Simulation summary

| compound | symmetry | case | functional | remark | result |
|---|---|---|---|---|---|
| Ti$_3$VSi$_2$ | #65 | - | MS1 | - | density of electronic states g(E) within roughly 0.2 eV on either side of the Fermi level 0.706 states/eV per atom |
| SnGe | P3m1 | - | LDA | without LO-TO splitting | highest-frequency Γ mode without LO–TO splitting 239 cm^-1 |
| Ga$_4$S$_4$TeSe | #44 | keeping the Al$_4$S$_4$TeSe lattice | mTASK | - | theoretical smallest valence-to-conduction band gap at the same k-point 3.408 eV |
| CsKAg$_2$ZrS$_4$ | #3 | - | GGA-PBEsol | - | frequency of the lowest Γ-point optical mode (negative values denote imaginary frequencies) 26.03 cm^-1; one-third of the trace of the high-frequency dielectric tensor 4.923; orientationally averaged refractive index in the long-wavelength limit 2.219 |
| WPtAg | P4/nmm | -1.2% biaxial strain in the (001) plane | HSE | without LO-TO splitting | highest-frequency Γ mode without LO–TO splitting 225 cm^-1 |
| Li$_2$BrClF$_8$ | #81 | - | r²SCAN | - | atomic volume 14.7 A^3/atom |
| Ca2Rh2Zn | Immm | - | GGA-PBEsol | - | atomic volume 19.6 A^3/atom |
| Sr3MgO | Pm-3m | - | BLYP | without LO-TO splitting | highest-frequency Γ mode without LO–TO splitting 188 cm^-1 |